r²SCAN predicts that bismuth at the tellurium position in Cd2HgS2Te (I-4m2) (site fraction 1/5) (remark: doubtful: the moment doesn't fit the electron count, so bands are partly filled on this k-mesh) has a net spin magnetisation per cell of 1.25 μB and a largest on-site spin moment of 0.348 μB.